B7P2Bi3Sb2 (R3m) (at 7.5 GPa) was studied in HSE, where its average volume per atom equals 16 Å3/atom.
Within MACE-MPA-0 (machine-learned potential), CsNbTeO₆ (P312, no. 149) is found to have a heat of formation of -2.0 eV atom⁻¹.
AuAg2Zn (P4/mmm) was studied in GGA-PBEsol, where its compression modulus equals 131 GPa.
Within HSE, Ga3AlAsP3 (Pmm2) is found to have a computed E_g^dir of 2.254 eV.
niobium vanadium fluoride (NbVF₆) (I4/mmm, no. 139) (+1.5% (001) biaxial strain) was studied in v2-sregTM, where its magnetization M equals 0.0 Bohr magnetons per atom.
ordered VPtS₃Te₀.₅Se₀.₅ (Cm, no. 8) was studied in rVV10, where its DOS within ~0.4 eV of E_F equals 0.402 states/eV per atom, its electron spin polarization in an energy window around E_F equals 54.86 % and its maximum site-projected spin moment equals 1.087 Bohr magnetons.
Within GGA-PBEsol, the Ti-Nb-Sn compound Ti₂NbSn (P4/mmm, no. 123) is found to have an elastic Debye temperature θ_D of 369.1 K.
calcium strontium arsenide (CaSr₂As₂) (P3̄m1, no. 164) was studied in GGA-PBEsol, where its heat of formation equals -1.1 eV atom⁻¹.
strontium palladium copper germanide (SrPdCuGe₂) (I4̄m2, no. 119) was studied in HSE, where its heat of formation equals -0.6 eV atom⁻¹.
Within r²SCAN, zirconium nitride (Zr₂N) (P4₂/mnm, no. 136) (remark: without LO-TO splitting) is found to have a highest-frequency Γ mode without LO–TO splitting of 540 1/cm.
chalcopyrite AgGaS₂ (+1.5% [001] uniaxial strain, lateral dimensions fixed) was studied in N12, where its strain energy equals 0.788 meV/atom and its axial stress under uniaxial loading (tensile positive) equals 1.215 GPa.
ordered Si₀.₅Ge₂.₅N₄ (Cc, no. 9) was studied in GGA-PBEsol, where its ε_∞ (isotropic average) equals 5.029 and its static refractive index n(0) averaged over directions equals 2.243.
Within HSE06+D3(BJ), 2H-TaS₂ is found to have a DOS within ~0.2 eV of E_F of 0.602 states/eV per atom.
Within r2SCAN+rVV10, ordered Sc₀.₅Al₀.₅N (Pmmn, no. 59) (remark: doubtful: it includes the strain energy of another functional's geometry) is found to have a heat of formation of -1.8 eV atom⁻¹.
Within HSE12, ordered Hf₁.₅Ti₀.₅Zr₂N (Fmmm, no. 69) is found to have a DOS within ~0.4 eV of E_F of 0.635 states/eV per atom and a mixing enthalpy with respect to P4/mmm Hf₂Zr₂N and P4/mmm Ti₂Zr₂N of 8.107 meV/atom.
Within HSE, the Mg-Ir-Au compound Mg₆Ir₂Au (P3̄m1, no. 164) is found to have a heat of formation of -0.4 eV atom⁻¹.